* PbMnO3 (P2/c): r2SCAN+U+rVV10 computed band gap 0.00 eV
* AlCsH₈N₄ (P4/n): r2SCAN+rVV10 electrons per atom (filled shells, H 1s) 0.4, band centre from the valence band top (filled shells, H 1s) -5.92 eV
* Al₂LaScZn₂ (P3̄m1): r2SCAN meta-GGA interband ε2 (0.5 eV) 25, interband ε2 (0.75 eV) 24, interband ε2 (1 eV) 24, interband ε2 (1.25 eV) 20, interband ε2 (1.5 eV) 20, interband ε2 (2 eV) 21
* Sr2N2Br (C2/c): r2SCAN meta-GGA volume 21.3 Å³/atom
* Au₂Bi₂KRb₃ (Pm): r2SCAN+rVV10 hole mass (at 9° from [101]) 1.3 m_e, hole mass (along b) 2.3 m_e, hole mass (at 5° from [10−1]) 3.5 m_e
* CaPt2Sb2 (P21/m): r2SCAN meta-GGA interband ε2 (0.5 eV) 79, interband ε2 (0.75 eV) 48, interband ε2 (1 eV) 33, interband ε2 (1.25 eV) 25, interband ε2 (1.5 eV) 19, interband ε2 (2 eV) 12
* Ba₂PtSr₂ (C2/m): r2SCAN+rVV10 mean Bader basin volume (Ba) 47.3 Å³, mean Bader basin volume (Sr) 50.8 Å³, mean Bader basin volume (Pt) 50.2 Å³
* Br₃TlZn (P1): r2SCAN+rVV10 nearest neighbours (Zn–Br) 2.35 Å, nearest neighbours (Tl–Br) 3.26 Å
* LaFe4Cm3O12 (Pm): r2SCAN+U volume 11.9 Å³/atom
* Sc2Rh4Ir2C (I4/mmm): r2SCAN meta-GGA electrons per atom (filled shells, Sc 3d) 1.8, band centre from the Fermi level (filled shells, Sc 3d) -2.62 eV, electrons per atom (filled shells, Rh 4d) 8.2, band centre from the Fermi level (filled shells, Rh 4d) -2.85 eV, electrons per atom (filled shells, Ir 5d) 7.8, band centre from the Fermi level (filled shells, Ir 5d) -3.05 eV
* CsF₆HPt (C2): r2SCAN meta-GGA electrons per atom (filled shells, F 2p) 5.6, band centre from the valence band top (filled shells, F 2p) -3.61 eV
* La2Ag4InSn3 (P-4m2): r2SCAN meta-GGA reflectance (450 nm) 49 %, reflectance (550 nm) 51 %, reflectance (633 nm) 53 %, reflectance (650 nm) 54 %